With r2SCAN+rVV10, we obtain for monoclinic BiKrF7 (space group P2_1/c) a cell volume per atom of 16.3 Å³ per atom.
With r2SCAN+U, we obtain for monoclinic Co4Nd2Ba2O11 (space group P2/m) a 2p orbital population per O atom (occupied states) of 5.1 and a centroid of the occupied O 2p PDOS (EF = 0) of -3.15 eV.
Calculations on monoclinic BiTi3Te (space group P2_1/m) with r2SCAN meta-GGA yield a N(EF) including spin-orbit coupling of 0.55 per eV per atom.
With r2SCAN meta-GGA, we obtain for RbSnH3 (space group Pnma) an electron density-of-states effective mass of 0.80 mₑ, an effective density of states for electrons at T = 300 K of 1.8e+19 per cm³, an energy distance from the lowest conduction band to the next of 0.13 eV, a valence-band hole effective mass of 2.0 mₑ, a density-of-states mass md* for holes of 4.7 mₑ and an effective valence band density of states (300 K) of 2.5e+20 per cm³.
Calculations on tetragonal PtFe4Ti5 (space group P4/mmm) with r2SCAN meta-GGA yield a Ti 3d partial density of states at the Fermi level per eV per Ti atom of 0.48, a Fe 3d partial density of states at the Fermi level per eV per Fe atom of 0.61 and a Pt 5d partial density of states at the Fermi level per eV per Pt atom of 0.30.
With r2SCAN meta-GGA, we obtain for monoclinic ScAc2TmS6 (space group P2_1/c) (remark: 4f levels left out) a convex hull distance ΔE_hull of 0.0 meV per atom, a ρ of 5.75 g/cm³ and a ΔEf with SOC of -2.453 eV atom⁻¹.
Calculations on orthorhombic FeWSc (space group Imma) with r2SCAN meta-GGA yield a total magnetic moment per atom of 0.00 μB/atom.
Calculations on cubic Ag2MgSc (space group Fm-3m) with r2SCAN meta-GGA yield a cell volume per atom of 18.9 Å³ per atom.
With r2SCAN meta-GGA, we obtain for monoclinic PtAgO2 (space group C2/m) a minimum Pt–O interatomic distance of 2.01 angstrom and a minimum Ag–O interatomic distance of 2.15 angstrom.
Calculations on RbMgInAs2 (space group C2/m) with HSE06 hybrid DFT yield a computed Eg (direct) of 1.30 eV and a computed band-gap energy (incl. SOC) of 1.23 eV.
With r2SCAN meta-GGA, we obtain for orthorhombic AuPdAgO4 (space group Imma) an energy offset between the first and second valence bands of 0.14 eV.
With r2SCAN meta-GGA, we obtain for orthorhombic PtPdNb (space group Pmmm) a Nb 4d partial density of states at the Fermi level per eV per Nb atom of 0.92, a Pd 4d partial density of states at the Fermi level per eV per Pd atom of 0.27 and a Pt 5d partial density of states at the Fermi level per eV per Pt atom of 0.28.
With r2SCAN meta-GGA, we obtain for monoclinic TlPHS3 (space group C2/m) an E_f of -0.35 eV atom⁻¹.
With r2SCAN+rVV10, we obtain for Sr6PdSb2 (space group P-62m) a plasma frequency ωp of 1.25 eV, an rms Fermi velocity ⟨v_F²⟩^(1/2) of 2.38 ×10⁵ m/s, a ρ·λ of 90.4 ×10⁻¹⁶ Ω m², a smallest intraband plasma frequency of 0.44 eV, a plasma frequency along the direction where it is highest of 2.08 eV and a ρλ product along the best axis of 34.4 ×10⁻¹⁶ Ω m².
With r2SCAN meta-GGA, we obtain for tetragonal AgPtSr2 (space group P4/mmm) an average partial charge on strontium by Bader partitioning of 1.32 e, an average partial charge on platinum by Bader partitioning of -1.61 e and an average partial charge on silver by Bader partitioning of -1.04 e.
With r2SCAN meta-GGA, we obtain for orthorhombic In4Mg4La3 (space group Immm) a La 5d partial density of states at the Fermi level per eV per La atom of 0.56, a La 4f partial density of states at the Fermi level per eV per La atom of 0.059, an In 5s partial density of states at the Fermi level per eV per In atom of 0.015 and an In 5p partial density of states at the Fermi level per eV per In atom of 0.34.